Simulation summary

Crystal & System & Theory & Remark & Passivation reaction energy (negative if exothermic) exchanging atoms with rhombohedral Sb and Si (Fermi level at mid-gap of Si) [eV] \\
\hline
Si4O5N2 on (001)-oriented Si & Si dangling bond (backed by three Si, a centre of the Pb family) with Sb in place of the Si near the interface, at a depth of 0.9 Å in the Si from interface 1 & HISS & one site in one model; not checked against measurements & -0.43 \\